Compound, Symmetry, Method, Result
intermetallic Ta₃Bi₅, "P3̄m1, No. 164", r2SCAN+rVV10, magnetic moment per atom 0.0 μ_B/atom
BaLaMnF7, P21/c, HSE06, theoretical Eg (direct) 6.04 eV; ρ_calc 5.10 g/cm³